Calculated properties

Q: What does r2SCAN meta-GGA give for Ca2LaTaO6 (space group C2/m)?
A: The smallest first-neighbour distance of calcium is 2.336 Å and the longest Ca–neighbour distance in the first coordination sphere is 2.403 Å.

Task: estimate the r2SCAN meta-GGA result for theta-Al2O3 (pressurized to 1.5 GPa).
Answer: longest O–neighbour distance in the first coordination sphere 1.991 Å and relative volume change -0.706 %

Q: What does r2SCAN meta-GGA give for CsLuScF7 (space group Amm2)?
A: The average nearest-neighbor distance around Lu (CN = 7) is 2.178 Å.

Task: estimate the r2SCAN meta-GGA result for HfIr2Si2 (space group I4/mmm).
Answer: mass density 13.43 g cm⁻³, ⟨d_NN⟩ 2.461 Å, a-axis length 3.955 Å, cell length c 9.788 Å and average distance from the Ir site to its 4 nearest neighbors 2.373 Å

Q: What does DFT (PBEsol) give for IrNi2InB (space group P4/mmm)?
A: The bulk resistivity at room temperature is 43.8 μΩ-cm.

Task: estimate the vdW-DF-C09 result for K2MgSiS4 (space group I-42m).
Answer: calculated band-gap energy 3.54 eV

Q: What does DFT (PBEsol) give for SnPbGeTe3 (space group Cc)?
A: The mass density is 7.111 g cm⁻³, the ⟨d_NN⟩ is 2.936 Å, the a-axis length is 7.641 Å, the b-axis lattice constant is 13.15 Å, the cell length c is 7.671 Å and the conventional unit cell angle β is 108.8 deg.

Q: What does r2SCAN+rVV10 give for Mg3Mn3Se4Te2 (space group P3m1) (remark: not the ground state)?
A: The average volume per atom is 27.8 Å³ per atom.

Q: What does MACE-MPA-0 (machine-learned potential) give for CdInAsS (space group R3m) (-0.75% [0001] uniaxial strain)?
A: The strain energy E_s is 0.404 meV/atom and the uniaxial normal stress (compression negative) is -0.612 GPa.

Q: What does vdW-DF-C09 give for ScGa2AlSb4 (space group C2/m)?
A: The formation enthalpy is -0.17 eV/atom.

Q: What does r2SCAN meta-GGA give for ZrTi3O2S2 (space group P3m1)?
A: The average volume per atom is 12.9 Å³ per atom.

Task: estimate the PET-MAD-S 1.6 (machine-learned potential) result for AgCuCdSnSeS3 (space group P1) (+3% biaxial strain in the (010) plane).
Answer: lowest q = 0 optical phonon frequency ν_opt (minus sign if imaginary) 41.86 cm^-1

Task: estimate the r2SCAN+D3(BJ) result for 4H-GaSe (-2% [11-20] uniaxial strain).
Answer: strain energy E_s 3.076 meV/atom and uniaxial normal stress (compression negative) -2.044 GPa

Q: What does DFT-LDA give for SnS2 (space group Fd-3m)?
A: The average volume per atom is 22.3 Å³ per atom.

Task: estimate the r2SCAN-L result for RbSrH2F (space group P4/mmm).
Answer: average volume per atom 21.3 Å³ per atom

Q: What does r2SCAN+D3(BJ) give for AlPOTe2Se (space group P1) (remark: doubtful: it includes the strain energy of another functional's geometry)?
A: The formation enthalpy is -0.73 eV/atom.